Calculations on Sr3Zn3BiAs2H3 [R3] (external pressure of 7.5 GPa) with DD-r2SCANH yield a calculated smallest valence-to-conduction band gap at the same k-point of 2.209 eV.

With HSE06, we obtain for CsFeF6 [R-3m] a formation enthalpy of -2.2 eV atom⁻¹.

With r²SCAN, we obtain for NaAg2ScCl6 [R-3] (-1% [1-100] uniaxial strain) (remark: without LO-TO splitting) an ω_max(Γ) of 285 1/cm.

With PBEsol, we obtain for KLiMgS2 [I-4m2] (remark: without LO-TO splitting) an ω_max(Γ) of 419 1/cm.

Calculations on ordered CaGa1.5Al0.5 [Cm] with r2SCAN+SOC yield a formation enthalpy of -0.5 eV atom⁻¹.

Calculations on Ti3Sn [Pm-3m] (+1% uniaxial strain along [111], other dimensions held) with PET-MAD-S 1.6 (machine-learned potential) yield a lowest zone-centre optic mode frequency (negative when imaginary) of 168.3 1/cm.

With PET-OMAD-S (machine-learned potential), we obtain for Sc2CuSi2 [P4/mbm] an elastic constant C44 of 96.62 GPa, a Hill-averaged Poisson ratio of 0.208, a longitudinal wave speed cL in a polycrystal of 6.824 km s⁻¹, a S-wave velocity of the polycrystalline material of 4.144 km s⁻¹ and a θD from elastic constants of 540.0 K.

With HSE06, we obtain for TaGaP [P4/nmm] a lowest zone-centre optic mode frequency (negative when imaginary) of 96.64 1/cm.